Simulation summary

Crystal; Space group; Functional; Energy lowering from the most stable collinear to a spiral spin structure, calculated with generalised Bloch boundary conditions [meV per magnetic atom]
K4Fe3GaO8; Cc; LDA+U, by the generalised Bloch theorem; 8.3